formula; space group; system; functional; remark; result
Cs2ZnF5; P4/mmm, No. 123; ε_biax = +1% in the (001) plane; MS-PBEl; doubtful: the average over energy may be far from the value at the Fermi level itself, and can even change the other way; density of electronic states g(E) within roughly 0.2 eV on either side of the Fermi level 0.891 states/eV per atom
LaRuAsO; P4/nmm, No. 129; -; r²SCAN; -; density of electronic states g(E) within roughly 0.2 eV on either side of the Fermi level 0.253 states/eV per atom
Mg5Li; P-62m, No. 189; constrained to the Mg5Zn lattice; r²SCAN; -; "density of electronic states g(E) within roughly 0.2 eV on either side of the Fermi level 0.294 states/eV per atom; unscreened plasma energy averaged over polarisation directions 6.080 eV; intraband plasma frequency ωp (E ∥ ab) 5.936 eV; intraband plasma frequency ωp (E ∥ c) 6.356 eV; product of resistivity and electron mean free path, averaged over directions 13.66 10⁻¹⁶ Ω m²; ρλ perpendicular to the c-axis 14.31 10⁻¹⁶ Ω m²"
Si2Se; Cmcm; at 2 GPa; LDA; -; density of electronic states g(E) within roughly 0.2 eV on either side of the Fermi level 0.045 states/eV per atom
Ti3Zn2Cd; Cmmm, No. 65; -; PBEsol+SOC; -; "density of electronic states g(E) within roughly 0.2 eV on either side of the Fermi level 1.063 states/eV per atom; maximum local spin moment 0.475 Bohr magnetons; largest single-atom μ_orb (magnitude) 0.010 Bohr magnetons"
InRhPdZn; F-43m, No. 216; -; HSE06; -; "density of electronic states g(E) within roughly 0.2 eV on either side of the Fermi level 0.377 states/eV per atom; mean carrier speed at the Fermi energy 6.536 10⁵ m/s"
CuNiH3; Pm-3m, No. 221; -; HSE06; -; density of electronic states g(E) within roughly 0.2 eV on either side of the Fermi level 0.115 states/eV per atom
Mg2Co3In; Cmmm, No. 65; -; PBEsol+SOC; -; "density of electronic states g(E) within roughly 0.2 eV on either side of the Fermi level 1.268 states/eV per atom; maximum local spin moment 0.366 Bohr magnetons; largest single-atom μ_orb (magnitude) 0.046 Bohr magnetons"